Simulation summary

According to DD-PBE0 on HSE06 geometries, N<sub>O</sub>-Sr<sub>Hf</sub> in monoclinic HfO<sub>2</sub> [P2<sub>1</sub>/c] (charge +2, spin 1/2, on the O site with 3 Hf at a mean 2.08 Å, about C1 symmetry, nucleus: Hf with 7 O at 2.05 to 2.25 Å and 1 N at 2.91 Å, 2.91 Å from the atom with the most spin) (remark: the isotropic part lacks core polarization) has an isotropic ¹⁷⁷Hf hyperfine coupling a of 20.9 MHz and an axial ¹⁷⁷Hf hyperfine coupling b (A∥ = a + 2b) of 1.58 MHz.